{"compound": "YbBr2", "space_group": "Pnnm", "system": "(110) surface, 9.3 Å film", "method": "sX-LDA", "remark": "4f levels left out", "ionisation energy [eV]": 8.15}
{"compound": "KLiPdCl₆ (112̄0) surface", "space_group": "P312, no. 149", "system": "d_slab = 6.3 Å", "method": "HLE16", "ionisation energy [eV]": 9.01}
{"compound": "Li2TiO3", "space_group": "C2/c", "system": "(010) surface, 4.3 Å film", "method": "WC", "ionisation energy [eV]": 5.88}
{"compound": "strontium metavanadate (SrV₂O₆)", "space_group": "C2/m, no. 12", "system": "(0 1 0) face, d_slab = 5.4 Å", "method": "MS0", "ionisation energy [eV]": 6.76}
{"compound": "Li₂TlAsS₄ (1 0 0) surface", "space_group": "I4̄2m, no. 121", "system": "d_slab = 6.6 Å", "method": "TM", "ionisation energy [eV]": 5.98}
{"compound": "ordered In₀.₅Ga₀.₅N (0 1 0) surface", "space_group": "Pmc2₁, no. 26", "system": "d_slab = 11.6 Å", "method": "LDA", "ionisation energy [eV]": 5.04}
{"compound": "monazite-type strontium selenate (0 0 1) surface", "system": "d_slab = 10.4 Å", "method": "PBEsol+D3(BJ)", "ionisation energy [eV]": 7.38}
{"compound": "Pb₅SnS₆ (1 1 0) surface", "space_group": "P2/m, no. 10", "system": "d_slab = 10.8 Å", "method": "TASK", "ionisation energy [eV]": 4.58}